Calculated properties

| Compound | Space group | Case | Method | Remark | Binding energy E$_{b}$ (positive values indicate an attractive interaction) [eV] |
|---|---|---|---|---|---|
| Ir | Fm-3m | H-N pair (interstitial H and interstitial N), 108-site supercell, 4.12 Å apart, sharing no host neighbours, H beside 6 Ir, N beside 4 Ir | r²SCAN | not checked against measurements | 0.016 |
| cubic aluminum (Al) | Fm-3m | Co-N pair (Co on Al's site and interstitial N), cell with 108 lattice sites, defect–defect distance 3.46 Å, 2 bridging host atoms, N 4-fold coordinated to Al | RPBE on rescaled r²SCAN geometries | not checked against measurements; may not be converged with the k-mesh | -0.029 |
| cubic molybdenum (Mo) | Im-3m | Cl-H pair (Cl on Mo's site and interstitial H), supercell of 108 sites, d$_{pair}$ = 2.20 Å, no host neighbors in common, CN(H–Mo) = 3 | r²SCAN | not checked against measurements | 0.663 |
| cubic ruthenium aluminide (RuAl) | Pm-3m | C-N pair (interstitial C and interstitial N), CsCl type structure, 108-site supercell, 2.38 Å apart, sharing 1 host neighbour, C beside 2 Al and 4 Ru, N beside 2 Al and 2 Ru | RPBE on rescaled r²SCAN geometries | not checked against measurements | -0.813 |